Simulation summary

When thermal ALD of Ru on Ru(10-15) using Ru(Me-amd)2(CO)2 and B2H6 (doses: 10 Pa for 2 s then 100 Pa for 10 s, with 5 s purges, Me-amd: N,N'-dimethylacetamidinate) is calculated with a mean-field microkinetic model on RPBE//rev-vdW-DF2 (worse than guessing on published processes) (remark: this model missed its lab check; every site acts as a step edge in the model; the precursor already loosens a ligand as it lands; the model has no sink for the precursor's carbon, so any that stays limits growth; saturation is unsure, as dense layers rebuild the surface; no growth of Ru, with solid B favoured; that may be false, as this functional puts deposition too far uphill), the net per-cycle Ru growth at 100 °C is 0.060 atoms/nm².